## tetragonal ordered In<sub>0.2</sub>Al<sub>0.8</sub>As in No. 82
r2SCAN+rVV10 results
formation energy: -0.56 eV/atom

## orthorhombic Cs<sub>4</sub>Ag<sub>2</sub>Te<sub>3</sub> in No. 42
r2SCAN results
formation energy: -0.89 eV/atom